{"compound": "monoclinic Pb3Zr2TiO9", "space_group": "#8", "system": "substitutional Bi impurity at the Pb site (7-fold site), 1 of 9 replaced", "method": "AM05", "remark": "doubtful: the moment doesn't fit the electron count, so bands are partly filled on this k-mesh", "net spin moment of the cell [μB]": 0.665, "largest spin moment on one atom [μB]": 0.343}
{"compound": "cubic BaSrCuSb", "space_group": "#216", "method": "vdW-DF2", "volume [Å³ per atom]": 36}